{"compound": "LaRh2P2", "space_group": "P4/nmm", "system": "r2SCAN structure", "method": "r2SCAN with spin–orbit coupling + Boltzmann transport with a constant mean free path", "remark": "the same calculation in r2SCAN missed its lab check; so anisotropic that a polycrystal's value can lie far from the mean", "ordinary Hall coefficient R_0 at 295 K in a weak field parallel to a (negative for electron-like carriers) [×10⁻¹⁰ m³/C]": 5.47, "ordinary Hall resistivity per unit field ρ_H/B at 295 K for weak B along c (negative for electron-like conduction) [×10⁻¹⁰ m³/C]": 4.48, "directional mean of the ordinary Hall coefficient for ω_cτ ≪ 1 at 295 K (R_H < 0 for electrons) [×10⁻¹⁰ m³/C]": 5.14}
{"compound": "amorphous SiO2 with 4.1 OH per nm²", "system": "reaction C2F3O2* + H* → CF3COOH at a full inhibitor layer of CF3COOH (bound by CF3COOH + OH* → C2O2F3* + H2O; 3.4 per nm²), 1.45 nm² cell", "method": "transition-state theory on HSE06-D3(BJ)//r2SCAN+rVV10", "remark": "r2SCAN+rVV10 missed its lab check on layers' densities and losses; a lower path may exist; one patch of a glass that a learned potential made; the adsorbed product is no minimum; the loss may only thin the layer; the products lie above the transition state; the slab has a lower form", "log10 of net reaction events per site per second at 150 °C, disregarding competing reactions": 2.6, "log10 of net reaction events per site per second at 250 °C, disregarding competing reactions": 5.5, "log10 of net reaction events per site per second at 350 °C, disregarding competing reactions": 7.2, "log10 of net reaction events per site per second at 450 °C, disregarding competing reactions": 8.1}